r2SCAN meta-GGA gives substitutional Nb on the Ge site in stannite-type Cu₂ZnGeTe₄ (1 out of 5) a lattice constant a of 6.040 Å, a lattice constant c of 11.98 Å, a mean distance from the doped site to its 4 nearest neighbours of 2.683 Å and a change in volume per atom of 0.332 %.